PBEsol run on ordered AlAs0.4P0.6 in R3m finished: lowest q = 0 optical phonon frequency ν_opt (minus sign if imaginary) = 58.06 cm^-1
DSH run on Pb2AgLiI6 in R3, under 4 GPa finished: theoretical lowest direct band-gap energy E_dir = 3.609 eV